Calculated properties

According to r²SCAN, V3OF5 (space group Pmn21) has a heat of formation of -3.02 eV atom⁻¹.
At the r2SCAN+rVV10 level, NaNbV2O8 (space group Pmn2_1, #31) shows a net magnetization of 0.00 μ_B/atom.
At the r2SCAN+rVV10 level, BaCuScSe3 (space group Cmcm) shows a heat of formation of -1.75 eV atom⁻¹.
At the r2SCAN+U level, LaBiMoO6 (space group Pcca, #54) shows a net magnetization of 0.00 μ_B/atom.